KCuFe2O4 (No. 7) | r2SCAN | formation energy -1.45 eV per atom
MgAl2ZrN4 (No. 160) | r2SCAN | V/N 11.0 A^3/atom
Ba3CoO5 (No. 140) | r2SCAN | formation energy -2.41 eV per atom
Ti3Ga (Pm-3m) | r2SCAN | ρ 5.51 g/cm³ | DOS at EF 0.879 per eV per atom
brownmillerite Sr2MnAlO5 | r2SCAN+U | V/N 13.1 A^3/atom
PbSe (No. 176) | PBE | ρ 6.47 g/cm³ | E_compound − E_competing phases 77 meV per atom | cohesive energy Ec 3.27 eV per atom; vs experiment: PbSe (Fm-3m): cohesive energy 523 kJ/mol, or 2.71 eV per atom (heats of formation); PbSe (clausthalite, Fm-3m): density 8.1 g/cm³ (288 K)
NeCs2SiF6 (Fm-3m) | r2SCAN0 | calculated smallest direct band-gap energy Eg,dir 10.91 eV | ρ 4.01 g/cm³ | E_compound − E_competing phases 1 meV per atom
SrNi12Si6 (No. 166) | PBE | formation energy -0.47 eV per atom